At the HSE06 hybrid DFT level, the (11$\bar{2}$0) face of Zr$_{2}$Ni$_{3}$Sn$_{2}$ [R3m] (6.5 Å film) (remark: doubtful: it includes the strain energy of another functional's geometry) shows a surface energy γ of 1.82 J/m².
At the DFT (PBEsol) level, Ni4Zn [R-3m] (remark: doubtful) shows a net magnetization of 0.37 μ_B/atom.
According to PET-OMat-S (machine-learned potential), the (100) face of Nb$_{3}$B$_{4}$ [Immm] (4.7 Å film) has a surface energy γ of 3.24 J/m².
At the r2SCAN+rVV10+SOC level, the (110) face of SrPtAs [I4$_{1}$md] (13.6 Å film) shows a N(E) within ~0.2 eV of E$_{F}$ of 0.459 states/eV per atom.
At the HSE06 hybrid DFT level, PdNi$_{3}$B$_{2}$ [Fmm2] shows a calculated energy gap of 0.00 eV.
At the r2SCAN meta-GGA level, the neutral vanadium self-interstitial in BaInVF$_{6}$ [P3m1] (27-atom cell, from the pure elements) shows a formation enthalpy of 0.47 eV.
At the SCAN+rVV10 level, the (110) surface of wolframite-type FeMoO4 [P2/c] (10.7 Å film) (remark: doubtful) shows a N(E) within ~0.2 eV of E$_{F}$ of 0.421 states/eV per atom, a spin polarization around the Fermi energy of -60.36 % and a largest local spin magnetic moment μ$_{spin}$ of 3.899 μ_B.
According to r2SCAN meta-GGA, V3FeN [Cmcm] has a N(E) within ~0.4 eV of E$_{F}$ of 0.892 states/eV per atom.
According to PET-MAD-S 1.6 (machine-learned potential), La4Pd2Ag5 [P2/m] has an average volume per atom of 25.1 A^3/atom.
At the DFT (PBEsol) level, the (010) face of HfTiNiSi$_{3}$ [Amm2] (3.7 Å film) shows a work function φ of 4.28 eV.
According to vdW-DF, Sb substituting for S (site 3 of 3) in Hg5ZnS3Se3 [P3m1] (1 in 9) has a calculated electronic gap between occupied and empty levels of 0.000 eV.
At the r2SCAN meta-GGA level, the (001) surface of IrNi2 [I4/mmm] (10.3 Å film) shows a surface energy γ of 2.36 J/m².
According to DFT-LDA, a (100) surface slab of rhodium monoarsenide (about 11 Å thick, with Zr for the outermost As) has a N(E) within ~0.2 eV of E$_{F}$ of 0.419 states/eV per atom.
At the HISS level, Sc2V2O7 [C2/m] shows a largest local spin magnetic moment μ$_{spin}$ of 0.915 μ_B.
According to DFT (PBEsol), the (100) face of SrVCoP$_{2}$ [I$\bar{4}$m2] (7.6 Å film) has a calculated energy gap of 0.00 eV.
At the HSE06 hybrid DFT level, a neutral N vacancy (site 3 of 3) in B3N2P [C222] (24-atom cell) shows a calculated electronic gap between occupied and empty levels of 0.000 eV.